DFT results

Formula	System	Functional	Remark	Result
Rh(111) slab, initially bare, with Cl surface coverage of 16.1 atoms per square nanometre	reaction Cl(g) → Cl(surface), 0.75 nm² surface cell	r2SCAN+rVV10	this method missed its lab check; a rebuilt layer, which a real surface needn't reach; r2SCAN+rVV10's magnetism here may be an artefact	coverage-averaged reaction energy, 0 → this coverage -2.71 eV
magnesia (MgO)	Na-Ti pair (Na$_{\mathrm{Mg}}$–Ti$_{\mathrm{Mg}}$), charge -1, spin 1, about C2v symmetry, nucleus: Ti with 6 O at 2.13 to 2.20 Å, part of the defect and with the most spin	DD-PBE0 on HSE06 geometries	transition-metal guests' couplings missed their lab check; the orbital term is left out, and may be large	A$_{dip}$(⁴⁷Ti) (A∥ = A$_{iso}$ + 2A_dip) -7.67 MHz
Si–N bond cleavage in the silicon nitride cluster model Si(NHSiH$_3$)F$_2$-NHSiH$_3$ by F⁻ with NH$_4$⁺ in aqueous solution	with 3 extra water molecules treated explicitly, 1 mol L⁻¹ preassembled etchant, via an associative pathway	ωB97M-V/C-PCM//B3LYP-D4	this method missed its lab check	free energy of the pre-reaction complex with respect to the isolated reactants at 25 °C 25.7 kJ/mol; activation free energy from the separated reactants to the first transition state (Si–F bond formation) at 25 °C 36.0 kJ/mol; G$_{rel}$ of the 1st intermediate (adduct, T = 25 °C, referenced to separated reactants) -12.9 kJ/mol; Gibbs free energy of the second transition state (H transfer) relative to the separated reactants at 25 °C 25.1 kJ/mol; Gibbs energy ΔG of the 2nd intermediate (addition complex) relative to the infinitely separated reactants at 25 °C 8.6 kJ/mol; ΔG(TS3, Si–O formation) vs. separated reactants at 25 °C 38.6 kJ/mol
a shorted capacitor of polar (Pca21) HfO2 (001) between W(110) electrodes	8 cation planes thick, bcc W strained to fit the film, abrupt single-domain model, polarization counted from cubic fluorite, with 1/2 O removed and 1/2 N added for each outermost cation at its top interface, polarized toward the top interface, planes counted from the interface that the polarization points away from	r2SCAN+rVV10	not checked against measurements	layer-resolved out-of-plane cation–anion polar shift (cation layer 2) 0.26 Å; layer-resolved out-of-plane cation–anion polar shift (cation layer 3) 0.27 Å; layer-resolved out-of-plane cation–anion polar shift (cation layer 4) 0.27 Å; layer-resolved out-of-plane cation–anion polar shift (cation layer 5) 0.28 Å; layer-resolved out-of-plane cation–anion polar shift (cation layer 6) 0.27 Å; layer-resolved out-of-plane cation–anion polar shift (cation layer 7) 0.27 Å
monolayer SnGeSe$_2$ in the SnS structure, Ge and Se on top, Sn and Se at the bottom	undistorted form, cell fixed to the polar phase	HSE06 on r2SCAN+rVV10 geometries	not checked against measurements	energy referenced to the polar state 312.97 meV per 4-atom cell
hydroxylated wz-ZnO(0001) (5.6 μ-OH nm⁻²)	surface O atom (bonded to 2 Zn, and to Sn of the adsorbate; 0.2 Å above the adsorbate-free surface's top heavy atom) beside the adsorbed product of the step O-H* + SnMe(NMe2)3 → O-SnMe(NMe2)2* + HNMe2, surface concentration Γ = 0.92 nm⁻²	r2SCAN ΔSCF on r2SCAN+rVV10 geometries	its lab check passed, but had no case like this; the slab has an unscreened polarization field; the slab's own field lowers the top's lines by roughly 0.2 eV against the substrate's; the product may have lower forms	O 1s core ionization energy (relative to the vacuum level of the surface with no adsorbate, calibrated using one experimental peak) 532.34 eV; ΔE$_B$(O 1s) relative to the substrate line -0.93 eV; initial-state component of the O 1s binding energy shift with respect to the substrate line -0.86 eV
amorphous In-Zn oxide (In:Zn = 5:1)	O atom (bonded to 4 In; 3.68 Å from the defect) at interstitial H (charge -1; as a hydroxyl; nearest metals Zn at 2.4 Å, Zn at 2.4 Å, Zn at 2.5 Å, In at 2.5 Å and In at 3.1 Å)	HSE06 on r2SCAN geometries	such values missed their lab check; a learned potential made the glass; metals trap two of the electrons, and in HSE06 such forms are almost never as stable as charge +1; includes a lasting rearrangement of the glass; the sign means little, as η is near 1	C_Q (e²qQ/h) of ¹⁷O -2.08 MHz
adsorbate-free monoclinic HfO$_2$(-111)	gain peak (mostly the antisymmetric C-H stretch of CH3 bonded to N) in the infrared difference spectrum (after less before, reacting groups only, field normal to the surface, 20 cm-1 line width) of the step SiMe2(NMe2)2 → SiMe2(NMe2)* + NMe2*, cell area 1.3 nm²	r2SCAN+rVV10	not checked against measurements; the product may have lower forms	infrared intensity per cell of a single line as high as the gain peak 16 km/mol
surface reaction HCOOH(ads) → HCO(ads) + OH(ads) on C$_6$H$_6$-covered Mo(321) (1.2 C$_6$H$_6$ per nm²)	surface cell area 1.67 nm²	optB88-vdW//rev-vdW-DF2	the same calculation in rev-vdW-DF2 missed its lab check on clean surfaces' barriers; the clean surface's cell may differ in width	ΔE$_a$,app (covered − clean), with gas-phase reference states -0.10 eV
rutile stannic oxide	Bi-for-Sn substitution (Bi$_{\mathrm{Sn}}$), charge 0, spin 1/2, about D2h symmetry, nucleus: Sn with 6 O at 2.04 to 2.07 Å, 3.76 Å from the atom with the most spin, mean of 4 alike	r2SCAN on HSE06 geometries	the isotropic part lacks core polarization	¹¹⁹Sn isotropic hyperfine parameter -179 MHz; A$_{dip}$(¹¹⁹Sn) (A∥ = A$_{iso}$ + 2A_dip) -2.42 MHz
free-standing (101) slab of tetragonal (P42/nmc) Hf$_{0.5}$Zr$_{0.5}$O$_2$ with 6 cation layers	indexed on a 3.6 × 3.6 × 5.2 Å cell, Hf and Zr in alternate planes, with 2 H2O taken up on each face, doped with 2 La for Hf and 1 O vacancy per 45 Å² cell, dopants in the middle layers	one-shot HSE06 on r2SCAN+rVV10 orbitals and geometries	not checked against measurements; the doped film is only metastable	E$_{sol}$ (from h-La$_2$O$_3$, releasing m-HfO$_2$) -0.170 eV per La
a-In–Ga–Zn–O with cation ratio In:Ga:Zn = 4:1:1	In atom (with a share of the trapped electrons; neighbours O at 2.08, 2.18 and 2.32 Å; H at 2.19 Å; nearest metal In at 2.90 Å; 1.64 Å from the defect) at an O vacancy holding one H (charge -1; as H on metal; the missing O was bonded to 4 In; nearest metals In at 1.6 Å, In at 2.0 Å, In at 2.3 Å, In at 2.7 Å and In at 3.8 Å)	r2SCAN ΔSCF	not checked against measurements; a learned potential made the glass; it may ionize in a larger cell; metals trap two of the electrons, and in HSE06 such forms are almost never as stable as charge +1; without the cell's charged background, about 0.2 eV higher per unit of positive charge	XPS chemical shift ΔE$_b$ of the In 3d level relative to its mean in the defect-free film -0.19 eV